| formula | system | functional | remark | result |
|---|---|---|---|---|
| p-OSG (SiCOH) with 2 CH3 per 3 Si (cell composition Si27C18O45H54) | reaction Si-CH3 + HCl → Si-Cl + CH4 of one molecule with one Si-CH3 bond, at one 1.84 Å bond picked for a low transition state, with the attacked Si bonded to O at 1.61, O at 1.63, O at 1.63 and C at 1.84 Å, and the leaving C to 3 H and 1 Si at angles of 111°, 111° and 112° to the bond, with the molecule beside it, before it reacts | r²SCAN+rVV10 | the glass is a bond-switching model | net charge on the attacked Si by Bader partitioning 3.16 e; leaving C Bader charge -0.74 e; Bader charge q of the Cl from the incoming molecule -0.40 e; net Bader charge on the transferring H 0.37 e |
| amorphous organosilicate dielectric (SiCOH) containing one -CH3 group per silicon atom (simulated as Si22C22O33H66) | reaction Si-CH3 + H2 → Si-H + CH4 of one molecule with one Si-CH3 bond, at one 1.85 Å bond picked for a low product, with the attacked Si bonded to 3 O and 1 C, and the leaving C to 3 H and 1 Si at angles of 110°, 110° and 113° to the bond, at the transition state | r²SCAN+rVV10 | the glass is a bond-switching model; other bonds change too | net charge on the attacked Si by Bader partitioning 3.18 e; leaving C Bader charge -0.48 e; QTAIM charge of the molecule's attacking H atom -0.52 e; net Bader charge on the transferring H 0.12 e |
| amorphous SiOCN with 11% H (modelled as Si40O40N18C10H14) | reaction Si-N + H2O → Si-OH + H-N of one molecule with one Si-N bond, at one 1.76 Å bond picked as typical, with the attacked Si bonded to 2 O and 2 N, and the leaving N to 3 Si at angles of 119° and 124° to the bond, with the molecule beside it, before it reacts | r²SCAN+rVV10 | the glass is a bond-switching model | net charge on the attacked Si by Bader partitioning 3.19 e; leaving N Bader charge -2.31 e; Bader charge q of the O from the incoming molecule -1.25 e; net Bader charge on the transferring H 0.63 e |
| amorphous phase of Si2N2O | reaction Si-O + H2 → Si-H + H-O of one molecule with one Si-O bond, at one 1.68 Å bond picked for a low product, with the attacked Si bonded to 3 O and 1 N, and the leaving O to 2 Si at an angle of 89° to the bond, in the product | r²SCAN+rVV10 | a learned potential made the glass; other bonds change too | net charge on the attacked Si by Bader partitioning 3.08 e; leaving O Bader charge -1.52 e; QTAIM charge of the molecule's attacking H atom -0.67 e; net Bader charge on the transferring H 0.68 e |
| organosilicate glass (SiCOH) with one methyl group to three Si (modelled as Si30C10O55H30) | reaction Si-CH3 + HF → Si-F + CH4 of one molecule with one Si-CH3 bond, at one 1.84 Å bond picked as typical, with the attacked Si bonded to 3 O and 1 C, and the leaving C to 3 H and 1 Si at angles of 111°, 111° and 111° to the bond, with the molecule beside it, before it reacts | r²SCAN+rVV10 | the glass is a bond-switching model | net charge on the attacked Si by Bader partitioning 3.16 e; leaving C Bader charge -0.74 e; Bader charge q of the F from the incoming molecule -0.80 e; net Bader charge on the transferring H 0.76 e |
| amorphous SiCN:H with a hydrogen content of 39 at.% (simulation cell Si36N22C28H54) | reaction Si-C + H2 → Si-H + H-C of one molecule with one Si-C bond, at one 1.85 Å bond picked as typical, with the attacked Si bonded to 1 H, 1 N and 2 C, and the leaving C to 1 H and 3 Si at angles of 106°, 110° and 116° to the bond, before the molecule comes | r²SCAN+rVV10 | the glass is a bond-switching model | net charge on the attacked Si by Bader partitioning 2.83 e; leaving C Bader charge -2.12 e |
| bridged organosilica glass (SiCOH) with 25% CH2 and 75% O bridges (simulated as Si32C16O48H32) | reaction Si-C + H2 → Si-H + H-C of one molecule with one Si-C bond, product formed by breaking one 1.86 Å Si-C bond singled out for a low TS, attacked Si center bearing 1 O and 3 C, outgoing C attached to 2 H and 2 Si with its other bonds 99°, 107° and 132° from the one that breaks | r²SCAN+rVV10 | the glass is a bond-switching model | net charge on the attacked Si by Bader partitioning 2.87 e; leaving C Bader charge -0.76 e; QTAIM charge of the molecule's attacking H atom -0.66 e; net Bader charge on the transferring H 0.01 e |
| hydrogenated amorphous silicon carbide (SiC:H) with 42% H (modelled as Si40C44H60) | reaction Si-CH3 + HF → Si-F + CH4 of one molecule with one Si-CH3 bond, at one 1.85 Å bond picked for a low transition state, with the attacked Si bonded to 4 C, and the leaving C to 3 H and 1 Si at angles of 105°, 111° and 116° to the bond, before the molecule comes | r²SCAN+rVV10 | the glass is a bond-switching model | net charge on the attacked Si by Bader partitioning 2.78 e; leaving C Bader charge -0.76 e |
| a-Si:H with C_H = 10 at.% (simulation cell: H12Si108) | reaction Si-Si + NH3 → Si-NH2 + H-Si of one molecule with one Si-Si bond, at one 2.45 Å bond picked for a low product, with the attacked Si bonded to 1 H and 3 Si, and the leaving Si to 4 Si at angles of 109°, 119° and 122° to the bond, before the molecule comes | r²SCAN+rVV10 | a learned potential made the glass | net charge on the attacked Si by Bader partitioning 0.44 e; leaving Si Bader charge 0.04 e |
| a-SiN:H ([H] = 20 at.%, cell composition Si44N62H26) | reaction Si-H + H2 → Si-H + H2 of one molecule with one Si-H bond, at one 1.49 Å bond picked for a low transition state, with the attacked Si bonded to 1 H and 3 N, and the leaving H to 1 Si, at the transition state | r²SCAN+rVV10 | the glass is a bond-switching model; other bonds change too | net charge on the attacked Si by Bader partitioning 3.05 e; leaving H Bader charge -0.35 e; QTAIM charge of the molecule's attacking H atom -0.50 e; net Bader charge on the transferring H 0.08 e |
| hydrogenated amorphous silicon carbonitride (SiCN:H) with 21% H (modelled as Si46N32C26H28) | reaction Si-N + HF → Si-F + H-N of one molecule with one Si-N bond, at one 1.79 Å bond picked for a low product, with the attacked Si bonded to 1 H and 3 N, and the leaving N to 3 Si at angles of 89° and 120° to the bond, with the molecule beside it, before it reacts | r²SCAN+rVV10 | the glass is a bond-switching model | net charge on the attacked Si by Bader partitioning 2.97 e; leaving N Bader charge -2.31 e; Bader charge q of the F from the incoming molecule -0.81 e; net Bader charge on the transferring H 0.73 e |
| amorphous phase of Si3N4 | reaction Si-N + H2 → Si-H + H-N of one molecule with one Si-N bond, single representative site, originally r(Si–N) = 1.74 Å, 4 N on the target Si, 3 Si on the leaving N, angles to the bond 93°/145°, molecule alongside prior to reaction | r²SCAN+rVV10 | a learned potential made the glass | net charge on the attacked Si by Bader partitioning 3.04 e; leaving N Bader charge -2.30 e; QTAIM charge of the molecule's attacking H atom -0.09 e; net Bader charge on the transferring H 0.04 e |